Simulation summary

1. V_Ga near the Al₂SiO₅/(0001)-oriented GaN interface, 3.5 Å into the GaN from its (0001) gallium-face interface with Al₂SiO₅ (interface 1): TASK (remark: one site in one model; shallow levels aren't counted; the defect moves or rebonds away from this site; includes a wider rearrangement of the stack) stable charge state at the VBM of GaN 4 e, charge state with the lowest formation energy for E_F at the CBM of GaN -3 e
2. O vacancy near the interface of SiO₂ on the polar faces of GaN, 1.2 Å into amorphous SiO₂ from interface 1 (Ga face, (0001), of GaN): TASK (remark: one site in one model; shallow levels aren't counted) stable charge state at the VBM of GaN 2 e, charge state with the lowest formation energy for E_F at the CBM of GaN 0.00 e